DFT results

reaction intermediate of WF6 + BH3 → WHF5 + BH2F (ligand exchange, gas phase), singlet, with both the old and the new bonds by ωB97M-V//ωB97X-D3(BJ) (remark: not checked against measurements) -> enthalpy at 298 K relative to the separated reactants -12.1 kJ/mol